| Compound | Space group | Case | Functional | Result |
|---|---|---|---|---|
| Al5B2P2As5 | R3m | Pb substituting for Al (site 2 of 5), 1 in 15 | DFT (r2SCAN) | substitution energy 2.8 eV |
| Sc$_{3}$InSi$_{4}$O$_{14}$ | R$\bar{3}$m | - | SevenNet-0 (machine-learned potential) | bulk modulus 242 GPa |